{"compound": "PbSn(PO4)2", "space_group": "P2_1/c, No. 14", "method": "r²SCAN", "splitting of the top two valence bands [eV]": 0.00}
{"compound": "CuAu6Zn3", "space_group": "P21/m", "method": "r²SCAN", "DOS(EF) (with SOC) [per eV per atom]": 0.25}